First-principles data

Sb2STe2, As substitutional on Te (site 1 of 4) in a sheet, site fraction 1/8
functional: DFT (PBEsol)
remark: doubtful
vacuum work function: 5.36 eV

monoclinic Si8CGe7 (Cm, monoclinic)
functional: DFT (PBEsol)
density of states within about 0.4 eV of the Fermi energy: 0.093 states/eV per atom

trigonal TiNbSi (titanium niobium silicide) (P31m, trigonal)
functional: hybrid DFT (HSE06)
density of states within about 0.4 eV of the Fermi energy: 0.527 states/eV per atom

MnTiVSe4 (P1)
functional: hybrid DFT (HSE06)
lattice parameter a: 3.649 Å
b lattice parameter: 6.378 Å
length of lattice vector c: 7.132 Å